Simulation summary

Rb2InBr5 (P4/mmm, No. 123) / HSE06 / computed E_g 2.95 eV
SnS2 (Fd-3m), +1.8% shear strain between [001] and [110] / HISS / computed E_g 2.35 eV [expt.: unstrained SnS2 (P-3m1): band gap 2.31 eV]
AgCu2Al (I-4m2, No. 119) / PBEsol / V/N 13.4 Å3/atom
TaNb6In (Pm-3) / r2SCAN / unit-cell edge length a 5.290 Å / mass density 9.570 g/cm3 / mean nearest-neighbor separation 2.668 Å
PtNiO4 (C2/m, No. 12) / r²SCAN+D3(BJ) (remark: without LO-TO splitting) / maximum zone-center phonon frequency (no LO-TO splitting) 629 cm^-1
CsKRb2Mg4P4 (I4mm, No. 107), +2% biaxial strain in the (100) plane / PBEsol (remark: without LO-TO splitting) / maximum zone-center phonon frequency (no LO-TO splitting) 330 cm^-1
CoGa2 (P4/mmm, No. 123), +2% biaxial strain in the (110) plane / r2SCAN / density of states N(E) averaged over approximately E_F ± 0.2 eV 0.519 states/eV per atom / average v_F 5.431 10⁵ m/s / ħω_p (directional average) 5.811 eV / direction-averaged resistivity scaling figure of merit (ρ_0λ) 9.582 10⁻¹⁶ Ω m² / strain energy 8.622 meV per atom / average in-plane normal stress (+ tensile, − compressive) 4.628 GPa
AgBGeO4 (I-4) / LDA (remark: doubtful: it includes the strain energy of another functional's geometry) / ΔE_f -1.78 eV/atom
CdAlAsSe (R3m, No. 160) / r²SCAN+D3(BJ) / computed smallest valence-to-conduction band gap at the same k-point 1.679 eV
BaMg3Se4 (P63/mmc) / PBEsol / elastic-constant Debye temperature T_D 304.2 K
Zr6Zn2AlIn3 (I4mm) / PBEsol (remark: without LO-TO splitting) / maximum zone-center phonon frequency (no LO-TO splitting) 269 cm^-1
Ca2MgTe3 (Cmcm, No. 63) / HSEsol / computed E_g 2.60 eV
Pd2InSn (P4/mmm, No. 123) / HSE06 / ΔE_f -0.63 eV/atom
TiWCu (P4/nmm, No. 129) / r2SCAN / ρ(300 K) 14.0 μΩ-cm
Ta2VCo2Ru (C2/m) / MACE-MPA-0 (machine-learned potential) (remark: without LO-TO splitting) / maximum zone-center phonon frequency (no LO-TO splitting) 295 cm^-1
Ti3Si4C7 (R3m, No. 160), +2% biaxial strain in the (10-10) plane, other dimensions held / PET-OMat-S (machine-learned potential) / strain energy 12.42 meV per atom / average in-plane normal stress (+ tensile, − compressive) 8.158 GPa
K2SrSnS4 (I-42m, No. 121), -3% biaxial strain in the (001) plane / PBEsol (remark: without LO-TO splitting) / maximum zone-center phonon frequency (no LO-TO splitting) 326 cm^-1
Ca2CoPt3 (C2/m, No. 12) / optB88-vdW (remark: doubtful: it includes the strain energy of another functional's geometry) / ΔE_f -0.81 eV/atom
baddeleyite-type TiO2 (P21/c) / r²SCANh / computed E_g 3.59 eV [expt.: TiO2 (phase not stated): band gap 3.2 eV (pure)]
full-Heusler Sr2AuBi / PBEsol / V/N 30.2 Å3/atom
BaSr2Zn (P4/mmm) / PBEsol / ΔE_f -0.06 eV/atom
Sc2InN3 (P-3m1, No. 164), +0.5% uniaxial strain along [0001] / r2SCAN / computed E_g 1.38 eV
HfNb2N3 (P-6m2) / r2SCAN / ρ(300 K) 45.4 μΩ-cm
Li2InAlSe4 (I-4, No. 82) / HSE06 / computed smallest valence-to-conduction band gap at the same k-point 3.202 eV